Simulation summary

We ran harmonic transition-state theory on RPBE//rev-vdW-DF2 on the reaction HCOOH* → HCO* + OH* on Ru(0001) precovered with 1.9 (MeCp) per nm² (1.59 nm² surface supercell) and found that its log10 of the forward rate coefficient in s⁻¹ at 200 °C is 6.9, its log10 of the forward rate coefficient in s⁻¹ at 300 °C is 7.8 and its log10 of the forward rate coefficient in s⁻¹ at 400 °C is 8.5.